When an O atom (bonded to 2 Si at 1.63 to 1.64 Å with an angle of 140°; 4.7 Å from the defect's centre; 5.3 Å into the amorphous SiO2 from the interface) at an O vacancy (charge 0; 4.3 Å into the amorphous SiO2 from the interface) in a stack of SiO2 on GaN(1-100) is calculated with PBEsol ΔSCF on HSE06 geometries (remark: atoms' shifts narrowly missed their lab check; one small model of the interface), the O 1s binding energy shift with respect to the same atom without the defect is -0.06 eV, the O 1s binding-energy shift excluding final-state screening, vs. the same atom with no defect is -0.04 eV and the final-state contribution to the O 1s core-level shift relative to the same atom without the defect is -0.02 eV.
When an O atom (bonded to 3 Hf at 2.08 to 2.27 Å; 2.4 Å from the defect's centre; 4.4 Å into the amorphous HfO2 from the interface) at an O vacancy (charge +2; 5.1 Å into the amorphous HfO2 from the interface) in a stack of non-crystalline HfO₂ layer over a non-crystalline Al₂O₃ underlayer is calculated with r2SCAN ΔSCF on HSE06 geometries (remark: atoms' shifts narrowly missed their lab check; one small model of the interface; includes a wider rearrangement of the stack), the ΔBE(O 1s) vs. the interior mean of defect-free amorphous HfO₂ is 0.34 eV.
When an O atom (neighbours Zn at 1.87 Å (which has 3 O), Zn at 1.94 Å (4 O), Zn at 2.03 Å (4 O), Zn at 2.14 Å (4 O); 2.28 Å from the defect) at an O vacancy (charge +2; the missing O was bonded to 1 In and 2 Zn; nearest metals Zn at 2.1 Å, Zn at 2.1 Å, In at 2.5 Å, In at 3.4 Å and Zn at 3.5 Å) in a-InZnO (In:Zn = 1:1) is calculated with LAK ΔSCF on r2SCAN geometries (remark: not checked against measurements; a learned potential made the glass; without the cell's charged background, about 0.2 eV higher per unit of positive charge), the O 1s XPS binding energy shift vs. the mean over O atoms in the defect-free film is 0.60 eV.
When an O atom (of a hydroxyl; neighbours Zn at 2.04 Å (which has 5 O), Zn at 2.10 Å (4 O), Zn at 2.15 Å (4 O), In at 2.63 Å (4 O); H at 0.988 Å; 0.99 Å from the defect) at interstitial H (charge -1; as a hydroxyl; nearest metals Zn at 2.3 Å, Zn at 2.4 Å, Zn at 2.5 Å, Zn at 2.5 Å and Zn at 2.5 Å) in a-InZnO (In:Zn = 1:3) is calculated with LAK ΔSCF on r2SCAN geometries (remark: a learned potential made the glass; it may ionize in a larger cell; metals trap two of the electrons, and in HSE06 such forms are almost never as stable as charge +1; without the cell's charged background, about 0.2 eV higher per unit of positive charge), the O 1s XPS binding energy shift vs. the mean over O atoms in the defect-free film is 1.50 eV.
When Cl on O's site next to La on Al's site in α-Al2O3 in R-3c (charge +1, atom: O with 4 Al at 1.89 to 2.13 Å and 1 La at 2.68 Å, 2.7 Å from the defect) is calculated with r2SCAN ΔSCF (remark: such values missed their lab check), the ΔEB(O 1s) relative to the perfect crystal is 0.38 eV, the initial-state contribution to the O 1s core-level shift relative to the perfect crystal is 0.68 eV and the final-state contribution to the O 1s core-level shift relative to the perfect crystal is -0.30 eV.
When an O atom (neighbours Zn at 1.97 Å (which has 4 O), Ga at 2.03 Å (5 O), In at 2.06 Å (4 O), In at 2.30 Å (6 O); 2.88 Å from the defect) at an O vacancy with one H 2.3 Å away (charge -1; as H on metal; the missing O was bonded to 2 In and 2 Ga; the metals nearest to the vacant site are In at 1.8 Å, Ga at 2.2 Å, In at 2.4 Å, Ga at 2.4 Å and In at 2.8 Å) in amorphous mixed oxide of indium, gallium and zinc in the atomic proportions 3:2:1 is calculated with r2SCAN ΔSCF (remark: not checked against measurements; a learned potential made the glass; metals trap two of the electrons, and in HSE06 such forms are almost never as stable as charge +1; without the cell's charged background, about 0.2 eV higher per unit of positive charge), the O 1s XPS binding energy shift vs. the mean over O atoms in the defect-free film is 0.74 eV.
When an O atom (in C4H12NO3Si; bonded to H and O; donating an H bond to O) of the adsorbed product of the step O-SiH2(NEt2)* + O3 → O-SiH2(NEtCHMe-OOOH)* (earlier: SiH2(NEt2)2 binds at O-H and loses NEt2 as HNEt2) on α-cristobalite SiO2(101) with 4.9 single silanols per nm² (coverage 0.61 per nm²) is calculated with HSE06 ΔSCF on r2SCAN+rVV10 geometries (remark: not checked against measurements; the product may have lower forms; less sure, as electrons probably drifted into a level that the hole pulls down), the O 1s core-electron binding energy shift (ΔCEBE) relative to O bound to O in an isolated O₃ molecule is -2.14 eV.
When an O atom (of a hydroxyl; neighbours Ga at 2.24 Å (which has 6 O), In at 2.26 Å (5 O), In at 2.28 Å (6 O); H at 0.969 Å; 0.97 Å from the defect) at interstitial H (charge -1; as a hydroxyl; nearest metals Ga at 2.4 Å, In at 2.6 Å, In at 2.7 Å, In at 2.8 Å and In at 2.9 Å) in a-InGaO (In:Ga = 3:1) is calculated with r2SCAN ΔSCF (remark: a learned potential made the glass; metals trap two of the electrons, and in HSE06 such forms are almost never as stable as charge +1; includes a lasting rearrangement of the glass; without the cell's charged background, about 0.2 eV higher per unit of positive charge), the O 1s XPS binding energy shift vs. the mean over O atoms in the defect-free film is 1.48 eV.